Calculated properties

Q: What does r2SCAN give for an O atom (bonded to 1 In and 3 Zn at 1.93 to 2.16 Å) in amorphous InGaZnO4 (defect-free, quenched sample 5) (remark: such values missed their lab check; a learned potential made the glass)?
A: The quadrupole coupling C_Q of ¹⁷O is 1.62 MHz and the field-gradient asymmetry η is 0.88.

Q: What does HSE06 on r²SCAN geometries give for an O atom (bonded to 2 Ga and 1 Zn; 3.52 Å from the defect) at an O vacancy holding one H (charge +1; as H on metal; the missing O was bonded to 2 Ga and 1 Zn; nearest metals Zn at 1.9 Å, Ga at 2.1 Å, Ga at 2.2 Å, Ga at 3.2 Å and Zn at 3.2 Å) in non-crystalline Ga-Zn oxide of metal composition Ga:Zn = 1:1 (remark: such values missed their lab check; a learned potential made the glass)?
A: The quadrupole coupling C_Q of ¹⁷O is 5.27 MHz.

Q: What does LAK on r²SCAN geometries give for an O atom (bonded to 1 Ga and 3 Zn at 1.86 to 2.17 Å) in amorphous In-Ga-Zn oxide (In:Ga:Zn = 1:2:1) (defect-free, quenched sample 3) (remark: such values missed their lab check; a learned potential made the glass)?
A: The quadrupole coupling C_Q of ¹⁷O is 1.69 MHz.

Q: What does HSE06 on r²SCAN geometries give for an O atom (bonded to 4 Zn at 1.98 to 2.35 Å) in amorphous In-Ga-Zn-O (In:Ga:Zn = 1:3:6) (defect-free, quenched sample 3) (remark: such values missed their lab check; a learned potential made the glass; the sign means little, as η is near 1)?
A: The quadrupole coupling C_Q of ¹⁷O is 2.53 MHz.

Task: estimate the r2SCAN result for an O atom (bonded to 3 Ga; 2.68 Å from the defect) at interstitial H (charge -1; as H on metal; nearest metals Ga at 1.6 Å, Ga at 1.7 Å, Ga at 2.9 Å, Ga at 3.1 Å and Ga at 3.2 Å) in amorphous In-Ga-Zn-O (In:Ga:Zn = 1:4:1) (remark: such values missed their lab check; a learned potential made the glass; usually not the lowest form at this charge).
Answer: quadrupole coupling C_Q of ¹⁷O 4.89 MHz and field-gradient asymmetry η 0.10

Task: estimate the HSE06 on r²SCAN geometries result for an O atom (bonded to 3 In and 1 Zn; 3.87 Å from the defect) at an O vacancy holding two H (charge +2; as one H on metal and a hydroxyl; the missing O was bonded to 3 In and 1 Ga; nearest metals In at 2.2 Å, In at 2.2 Å, In at 2.3 Å, Ga at 2.4 Å and In at 3.1 Å) in amorphous In-Ga-Zn-O (In:Ga:Zn = 4:1:1) (remark: such values missed their lab check; a learned potential made the glass).
Answer: quadrupole coupling C_Q of ¹⁷O 1.54 MHz

Task: estimate the HSE06 on r²SCAN geometries result for an O atom (bonded to 3 In and 1 Ga at 1.84 to 2.55 Å) in non-crystalline In-Ga oxide of metal composition In:Ga = 1:5 (defect-free, quenched sample 2) (remark: such values missed their lab check; a learned potential made the glass).
Answer: quadrupole coupling C_Q of ¹⁷O 2.66 MHz

Task: estimate the r2SCAN result for an O atom (bonded to 3 In and 1 Ga at 1.87 to 2.41 Å) in amorphous In-Ga-Zn oxide (In:Ga:Zn = 2:2:1) (defect-free, quenched sample 8) (remark: such values missed their lab check; a learned potential made the glass).
Answer: quadrupole coupling C_Q of ¹⁷O 2.42 MHz and field-gradient asymmetry η 0.81

Task: estimate the HSE06 on r²SCAN geometries result for an O atom (bonded to 4 In at 2.08 to 2.54 Å) in amorphous In2O3 (defect-free, quenched sample 2) (remark: such values missed their lab check; a learned potential made the glass).
Answer: quadrupole coupling C_Q of ¹⁷O -2.74 MHz

Task: estimate the r2SCAN result for an O atom (bonded to 1 In, 1 Ga and 1 Zn at 1.87 to 2.05 Å) in amorphous In-Ga-Zn-O (In:Ga:Zn = 1:3:2) (defect-free, quenched sample 7) (remark: such values missed their lab check; a learned potential made the glass).
Answer: quadrupole coupling C_Q of ¹⁷O 3.55 MHz and field-gradient asymmetry η 0.49

Task: estimate the LAK on r²SCAN geometries result for an O atom (bonded to 3 In and 1 Zn; 3.73 Å from the defect) at interstitial H (charge -1; as a hydroxyl; nearest metals Zn at 2.4 Å, Zn at 2.5 Å, Zn at 2.5 Å, Zn at 2.5 Å and Zn at 2.6 Å) in non-crystalline In-Zn oxide of metal composition In:Zn = 1:5 (remark: such values missed their lab check; a learned potential made the glass; it may ionize in a larger cell; metals trap two of the electrons, and in HSE06 such forms are almost never as stable as charge +1).
Answer: quadrupole coupling C_Q of ¹⁷O 3.22 MHz

Q: What does r2SCAN give for an O atom (bonded to 3 In; 2.48 Å from the defect) at an O vacancy (charge +2; the missing O was bonded to 3 In and 1 Zn; nearest metals In at 2.4 Å, In at 2.4 Å, In at 2.4 Å, Zn at 2.9 Å and In at 3.2 Å) in amorphous In-Ga-Zn oxide (In:Ga:Zn = 3:1:2) (remark: such values missed their lab check; a learned potential made the glass)?
A: The quadrupole coupling C_Q of ¹⁷O is 6.58 MHz and the field-gradient asymmetry η is 0.23.

Task: estimate the LAK on r²SCAN geometries result for an O atom (bonded to 1 In and 3 Zn; 3.19 Å from the defect) at interstitial H (charge +1; as a hydroxyl; nearest metals Zn at 2.6 Å, Zn at 2.6 Å, In at 2.6 Å, Zn at 2.8 Å and Zn at 2.8 Å) in amorphous In-Ga-Zn-O (In:Ga:Zn = 5:1:6) (remark: such values missed their lab check; a learned potential made the glass; includes a lasting rearrangement of the glass).
Answer: quadrupole coupling C_Q of ¹⁷O 3.33 MHz

Q: What does r2SCAN give for an O atom (bonded to 2 In and 1 Ga; 2.96 Å from the defect) at an O vacancy (charge 0; the missing O was bonded to 3 In and 1 Ga; nearest metals In at 1.8 Å, Ga at 1.9 Å, In at 2.6 Å, In at 3.4 Å and In at 3.6 Å) in amorphous In-Ga-Zn-O (In:Ga:Zn = 2:1:1) (remark: such values missed their lab check; a learned potential made the glass)?
A: The quadrupole coupling C_Q of ¹⁷O is 2.64 MHz and the field-gradient asymmetry η is 0.60.

Q: What does LAK on r²SCAN geometries give for an O atom (bonded to 1 In and 3 Zn; 3.21 Å from the defect) at an O vacancy holding one H (charge -1; as H on metal; the missing O was bonded to 1 In and 2 Zn; nearest metals Zn at 1.8 Å, Zn at 2.0 Å, In at 2.2 Å, In at 3.2 Å and Zn at 3.3 Å) in amorphous In-Zn oxide (In:Zn = 1:2) (remark: such values missed their lab check; a learned potential made the glass; it may ionize in a larger cell; metals trap two of the electrons, and in HSE06 such forms are almost never as stable as charge +1)?
A: The quadrupole coupling C_Q of ¹⁷O is -2.40 MHz.

Task: estimate the LAK on r²SCAN geometries result for an O atom (bonded to 1 In and 3 Zn; to 1 In and 4 Zn without the defect; 3.83 Å from the defect) at interstitial H (charge -1; as H on metal; nearest metals In at 2.0 Å, In at 2.1 Å, Zn at 2.4 Å, Zn at 2.6 Å and Zn at 2.7 Å) in non-crystalline In-Zn oxide of metal composition In:Zn = 1:3 (remark: such values missed their lab check; a learned potential made the glass; usually not the lowest form at this charge).
Answer: quadrupole coupling C_Q of ¹⁷O 1.96 MHz